First-principles data

baghdadite (Ca3ZrSi2O9)
functional: r2SCAN shifted to the HSE06 gap
n(0): 1.73
clamped-ion dielectric permittivity ε(∞): 3.01
refractive index n (λ = 589 nm): 1.75
long-wavelength birefringence: 0.023
birefringence at a wavelength of 589 nm: 0.025
ν_d: 55
measured: refractive index = 1.67 (baghdadite, single crystal, at 589 nm, greatest principal value, natural, about 11% Ti on Zr site)

cubic Ra2PmRuO6 (Fm-3m)
functional: r2SCAN shifted to the HSE06 gap
remark: 4f levels left out
n(0): 2.27
clamped-ion dielectric permittivity ε(∞): 5.14
refractive index n (λ = 589 nm): 2.41
absorption threshold for vertical transitions at α = 1 μm⁻¹: 2.88 eV
calculated optical absorption onset relative to E_g: 0.61 eV
absorption threshold for vertical transitions at α = 10 μm⁻¹: 2.99 eV

monoclinic K3Rh2IrO6 (C2/m)
functional: r2SCAN shifted to the HSE06 gap
n(0): 2.32
clamped-ion dielectric permittivity ε(∞): 5.37
refractive index n (λ = 589 nm): 2.44
long-wavelength birefringence: 0.363
birefringence at a wavelength of 589 nm: 0.466
ν_d: 12

β-plumbous fluoride
functional: r2SCAN shifted to the HSE06 gap + SOC
n(0): 1.83
clamped-ion dielectric permittivity ε(∞): 3.36
refractive index n (λ = 589 nm): 1.87
ν_d: 30
absorption threshold for vertical transitions at α = 1 μm⁻¹: 5.45 eV
calculated optical absorption onset relative to E_g: 0.13 eV
measured: refractive index = 1.7649 (cubic, single crystal, at 600 nm), electronic permittivity = 2.9 (fluorite, approximate value)

BeFeGe2O6 (C2/c)
functional: r2SCAN+U shifted to the HSE06 gap
n(0): 1.79
clamped-ion dielectric permittivity ε(∞): 3.21
refractive index n (λ = 589 nm): 1.82
long-wavelength birefringence: 0.016
birefringence at a wavelength of 589 nm: 0.018
ν_d: 41

trigonal CsKWF6 (P-31c)
functional: r2SCAN+U shifted to the HSE06 gap
n(0): 1.44
clamped-ion dielectric permittivity ε(∞): 2.08
refractive index n (λ = 589 nm): 1.46
long-wavelength birefringence: 0.011
birefringence at a wavelength of 589 nm: 0.010
absorption threshold for vertical transitions at α = 1 μm⁻¹: 6.15 eV

orthorhombic ordered Mg0.5Zn0.5O (Pna21)
functional: r2SCAN shifted to the HSE06 gap
n(0): 1.77
clamped-ion dielectric permittivity ε(∞): 3.12
refractive index n (λ = 589 nm): 1.80
long-wavelength birefringence: 0.010
birefringence at a wavelength of 589 nm: 0.012
ν_d: 29

triclinic C4H16N2O10 (P-1)
functional: r2SCAN+rVV10 shifted to the HSE06 gap
n(0): 1.56
clamped-ion dielectric permittivity ε(∞): 2.42
refractive index n (λ = 589 nm): 1.57
long-wavelength birefringence: 0.131
birefringence at a wavelength of 589 nm: 0.137
ν_d: 72

monoclinic KBaSbS4 (P21/m)
functional: r2SCAN+rVV10 shifted to the HSE06 gap
n(0): 2.11
clamped-ion dielectric permittivity ε(∞): 4.44
refractive index n (λ = 589 nm): 2.20
long-wavelength birefringence: 0.038
birefringence at a wavelength of 589 nm: 0.047
ν_d: 14

MgSiF6 (Fm-3m)
functional: r2SCAN shifted to the HSE06 gap
n(0): 1.33
clamped-ion dielectric permittivity ε(∞): 1.78
refractive index n (λ = 589 nm): 1.34
ν_d: 150
absorption threshold for vertical transitions at α = 1 μm⁻¹: 10.93 eV
calculated optical absorption onset relative to E_g: 0.91 eV

alpha-LiUO2(AsO4)
functional: r2SCAN shifted to the HSE06 gap
n(0): 1.79
clamped-ion dielectric permittivity ε(∞): 3.21
refractive index n (λ = 589 nm): 1.82
long-wavelength birefringence: 0.074
birefringence at a wavelength of 589 nm: 0.070
ν_d: 38

monoclinic Cs4CuP2Cl12 (C2/m)
functional: r2SCAN+rVV10 shifted to the HSE06 gap
n(0): 1.94
clamped-ion dielectric permittivity ε(∞): 3.76
refractive index n (λ = 589 nm): 2.17
long-wavelength birefringence: 0.044
birefringence at a wavelength of 589 nm: 0.391
absorption threshold for vertical transitions at α = 1 μm⁻¹: 2.24 eV

ErP5O14 (C2/c)
functional: r2SCAN shifted to the HSE06 gap
n(0): 1.60
clamped-ion dielectric permittivity ε(∞): 2.55
refractive index n (λ = 589 nm): 1.61
long-wavelength birefringence: 0.028
birefringence at a wavelength of 589 nm: 0.029
ν_d: 82

monoclinic C10H18O2 (P21)
functional: r2SCAN+rVV10 shifted to the HSE06 gap
n(0): 1.59
clamped-ion dielectric permittivity ε(∞): 2.53
refractive index n (λ = 589 nm): 1.60
long-wavelength birefringence: 0.047
birefringence at a wavelength of 589 nm: 0.049
ν_d: 66

orthorhombic Sr(AsF6)(BF4) (Pnma)
functional: r2SCAN shifted to the HSE06 gap
n(0): 1.38
clamped-ion dielectric permittivity ε(∞): 1.92
refractive index n (λ = 589 nm): 1.39
long-wavelength birefringence: 0.002
birefringence at a wavelength of 589 nm: 0.002
ν_d: 120

monoclinic Na3Nd2DySe6 (C2/m)
functional: r2SCAN+rVV10 shifted to the HSE06 gap
n(0): 2.39
clamped-ion dielectric permittivity ε(∞): 5.70
refractive index n (λ = 589 nm): 2.56
long-wavelength birefringence: 0.138
birefringence at a wavelength of 589 nm: 0.187
absorption threshold for vertical transitions at α = 1 μm⁻¹: 3.36 eV

monoclinic CoCr2Se3S (Cm)
functional: r2SCAN shifted to the HSE06 gap
n(0): 3.46
clamped-ion dielectric permittivity ε(∞): 12.0
refractive index n (λ = 589 nm): 3.95
long-wavelength birefringence: 0.257
birefringence at a wavelength of 589 nm: 0.627
absorption threshold for vertical transitions at α = 1 μm⁻¹: 1.60 eV

takedaite (tricalcium borate)
functional: r2SCAN shifted to the HSE06 gap
n(0): 1.71
clamped-ion dielectric permittivity ε(∞): 2.93
refractive index n (λ = 589 nm): 1.73
long-wavelength birefringence: 0.091
birefringence at a wavelength of 589 nm: 0.095
ν_d: 63

C20H20S2 (P-1)
functional: r2SCAN+rVV10 shifted to the HSE06 gap
n(0): 1.91
clamped-ion dielectric permittivity ε(∞): 3.64
refractive index n (λ = 589 nm): 2.01
long-wavelength birefringence: 0.572
birefringence at a wavelength of 589 nm: 0.729
ν_d: 10

monoclinic CsTiVBr6 (C2)
functional: r2SCAN+U+rVV10 shifted to the HSE06 gap
n(0): 1.81
clamped-ion dielectric permittivity ε(∞): 3.28
refractive index n (λ = 589 nm): 1.90
long-wavelength birefringence: 0.039
birefringence at a wavelength of 589 nm: 0.109
absorption threshold for vertical transitions at α = 1 μm⁻¹: 2.32 eV

inverse weberite ZnFeF5·2H2O
functional: r2SCAN+U shifted to the HSE06 gap
n(0): 1.50
clamped-ion dielectric permittivity ε(∞): 2.25
refractive index n (λ = 589 nm): 1.51
long-wavelength birefringence: 0.025
birefringence at a wavelength of 589 nm: 0.023
ν_d: 48

CaCoF4 (I4/mcm)
functional: r2SCAN+U shifted to the HSE06 gap
n(0): 1.52
clamped-ion dielectric permittivity ε(∞): 2.31
refractive index n (λ = 589 nm): 1.53
long-wavelength birefringence: 0.003
birefringence at a wavelength of 589 nm: 0.003
ν_d: 77

rhombohedral Li4Dy3BiS8 (R-3m)
functional: r2SCAN shifted to the HSE06 gap
n(0): 2.47
clamped-ion dielectric permittivity ε(∞): 6.10
refractive index n (λ = 589 nm): 2.62
long-wavelength birefringence: 0.112
birefringence at a wavelength of 589 nm: 0.140
ν_d: 13

monoclinic FrFeF3 (C2/m)
functional: r2SCAN+U shifted to the HSE06 gap
n(0): 1.61
clamped-ion dielectric permittivity ε(∞): 2.59
refractive index n (λ = 589 nm): 1.62
long-wavelength birefringence: 0.017
birefringence at a wavelength of 589 nm: 0.020
ν_d: 60